DFT results

formula, space group, functional, result
HfVSb, I4/mmm, DFT (r2SCAN), states at the Fermi level per eV per atom of its element (Hf 5d) 0.72; states at the Fermi level per eV per atom of its element (V 3d) 0.61; states at the Fermi level per eV per atom of its element (Sb 5s) 0.005; states at the Fermi level per eV per atom of its element (Sb 5p) 0.060
AgSi23, Pm-3n, DFT (r2SCAN), states at the Fermi level per eV per atom of its element (Ag 4d) 0.013; states at the Fermi level per eV per atom of its element (Si 3p) 0.055
EuNi4B, P6/mmm, DFT (r2SCAN), states at the Fermi level per eV per atom of its element (Eu 5d) 0.18; states at the Fermi level per eV per atom of its element (Eu 4f) 2.88; states at the Fermi level per eV per atom of its element (Ni 3d) 0.57; states at the Fermi level per eV per atom of its element (B 2p) 0.18
Cu3Se2Cl2, P2/m, DFT (r2SCAN), states at the Fermi level per eV per atom of its element (Cu 3d) 0.44; states at the Fermi level per eV per atom of its element (Se 4p) 0.43; states at the Fermi level per eV per atom of its element (Cl 3p) 0.18
ScCrP, P-62m, DFT (r2SCAN), states at the Fermi level per eV per atom of its element (Sc 3d) 0.60; states at the Fermi level per eV per atom of its element (Cr 3d) 0.67; states at the Fermi level per eV per atom of its element (P 3p) 0.045
Zr3Co2Ru, P4/mmm, DFT (r2SCAN), states at the Fermi level per eV per atom of its element (Zr 4d) 0.53; states at the Fermi level per eV per atom of its element (Co 3d) 0.19; states at the Fermi level per eV per atom of its element (Ru 4d) 0.25
Mg2Al, C2/m, DFT (r2SCAN), states at the Fermi level per eV per atom of its element (Al 3p) 0.39
BaPd4Ag8, I4/mmm, DFT (r2SCAN), states at the Fermi level per eV per atom of its element (Ba 5d) 0.29; states at the Fermi level per eV per atom of its element (Pd 4d) 0.25; states at the Fermi level per eV per atom of its element (Ag 4d) 0.041